crystal	symmetry	theory	remark	mixing energy relative to SbTeSe and SbTeS in the C2/m structure [meV per atom]
ordered SbTeSe$_{0.75}$S$_{0.25}$	P1, no. 1	PET-OMAD-S+D3(BJ) (machine-learned potential)	doubtful	3.371
ordered SbTeSe$_{0.5}$S$_{0.5}$	P-1, no. 2	PBEsol+D3	doubtful: it includes the strain energy of another functional's geometry	4.349